DFT results

r2SCAN meta-GGA predicts that tetragonal MnFeIr2Co2Ga2 (space group P-4m2, tetragonal) has a calculated band gap of 0.0 eV.

TASK predicts that rhombohedral Gd6UO12 has a magnetic moment per atom of 2.2 μB/atom.

r2SCAN+D3(BJ) predicts that AsF4 (space group P1) has a hole effective mass (harmonic mean over directions) of 4.057 mₑ.

SOGGA predicts that orthorhombic Sc3CuO (space group Cmcm, orthorhombic) (at 4.5 GPa) has a density of states within about 0.2 eV of the Fermi energy of 0.857 states/eV per atom.

PET-OMat-S+D3(BJ) (machine-learned potential) predicts that Ruddlesden–Popper Sr3Ti2O7 (space group I4/mmm, tetragonal) ((110) biaxial strain, ε = -3%) has an energy relative to the unstrained structure of 23.76 meV atom⁻¹ and an average in-plane stress (σxx + σyy)/2 (tensile > 0) of -10.33 GPa.

DD-r2SCANH predicts that rhombohedral BiAlO3 (space group R3c) (remark: doubtful: the step to a band edge, which was taken from another method's bands, may not hold here) has a calculated band gap of 4.7 eV.

HSE06 hybrid DFT predicts that monoclinic Ag2YGaGeO6 (space group C2, monoclinic) (at 6 GPa) has a longest Ge bond length in the first coordination shell of 1.937 Å and a relative volume change of -7.387 %.

HSE06 hybrid DFT predicts that Ag5Au2 (space group I4/mmm) has a formation energy per atom of 0.0 eV atom⁻¹.

LAK gives tetragonal Rb2TiWN4 (space group I-4, tetragonal) (+2% biaxial strain in (001), no Poisson relaxation) an average electron effective mass of 0.54 mₑ.

PET-OMat-S (machine-learned potential) gives FeCoPd6 (space group P4/mmm) a formation energy per atom of 0.0 eV atom⁻¹.

DFT (PBEsol) predicts that rhombohedral Ca2ZnSeO6 (space group R-3, rhombohedral) has a calculated band gap of 1.5 eV.

r2SCAN meta-GGA gives W3Sn (space group Pm-3n) a density of states within about 0.2 eV of the Fermi energy of 0.511 states/eV per atom, a Hill shear modulus of 119.9 GPa, an E_Hill of 311.9 GPa, a second-order elastic constant C11 of 487.4 GPa, a second-order elastic constant C12 of 148.1 GPa and a second-order elastic constant C44 of 94.75 GPa.